DFT results

1. NV⁻ defect with Sn(side) and Sn(back) in 3C-SiC (4.9% ¹³C, 2.5% ²⁹Si) strained by (+2, +1, 0)%: VASP (HSE06) and PyCCE C-13 Fermi contact constant AFC at C1 112 MHz, nuclear memory count per defect centre 0.729, T2* (Ramsey) 1.18 µs
2. NV⁻ center in diamond with three Si atoms at side sites under (−1, −1, 0)% strain and with isotopic abundances of 0.7% ¹³C and 3.5% ²⁹Si: VASP (PBE) and PyCCE C-13 Fermi contact constant AFC at C1 124 MHz, nuclear memory count per defect centre 0.277, T2* (Ramsey) 3.20 µs, spin coherence time T2 1.36 ms